Computed values

Task: estimate the HSE06 result for an As dangling bond (backed by one As, one Ga and one In) with added NH2 near the interface of Al2O3 on As-terminated In0.5Ga0.5As(001) (1.3 Å into the In0.5Ga0.5As from interface 2, the lower As-terminated (001) face of In0.5Ga0.5As against Al2O3) (remark: one site in one model; the site was built around H, so may be tight; a lower structure may be missing; the passivant also bonds to other atoms; its depth differs with its charge; not checked against measurements).
Answer: NH2-radical binding energy (bound if >0), q = 0 before and after binding 2.91 eV, binding energy relative to the gas-phase NH2 radical (positive when bound), Fermi energy at the VBM of In0.5Ga0.5As 2.74 eV, energy released on binding a free NH2 radical, Fermi level at the middle of the In0.5Ga0.5As band gap 2.48 eV and ΔEb (positive if bound) relative to a free NH2 radical for EF = E_CBM(In0.5Ga0.5As) 2.22 eV

Q: What does HSE06 give for a Si dangling bond (backed by three Si, a centre of the Pb family) with added NH2 near the interface of SiO2/Si0.75Ge0.25(110) interface with the Si0.75Ge0.25 strained to Si (0.8 Å into the Si0.75Ge0.25 from interface 2) (remark: one site in one model; the site was built around H, so may be tight; a lower structure may be missing; its depth differs with its charge; not checked against measurements)?
A: The NH2-radical binding energy (bound if >0), q = 0 before and after binding is 3.24 eV, the binding energy relative to the gas-phase NH2 radical (positive when bound), Fermi energy at the VBM of Si0.75Ge0.25 is 3.24 eV, the energy released on binding a free NH2 radical, Fermi level at the middle of the Si0.75Ge0.25 band gap is 3.24 eV and the ΔEb (positive if bound) relative to a free NH2 radical for EF = E_CBM(Si0.75Ge0.25) is 3.20 eV.

Task: estimate the HSE06 result for a Si dangling bond (backed by two Si and one Ge) with added NH2 near the interface of HfO2/SiO2 on Si0.75Ge0.25(001) strained to Si (0.5 Å into the Si0.75Ge0.25 from interface 1, the upper (001) face of Si0.75Ge0.25 against SiO2) (remark: one site in one model; the site was built around H, so may be tight; a lower structure may be missing; its depth differs with its charge; not checked against measurements).
Answer: NH2-radical binding energy (bound if >0), q = 0 before and after binding 3.88 eV, binding energy relative to the gas-phase NH2 radical (positive when bound), Fermi energy at the VBM of Si0.75Ge0.25 3.88 eV, energy released on binding a free NH2 radical, Fermi level at the middle of the Si0.75Ge0.25 band gap 3.88 eV and ΔEb (positive if bound) relative to a free NH2 radical for EF = E_CBM(Si0.75Ge0.25) 3.54 eV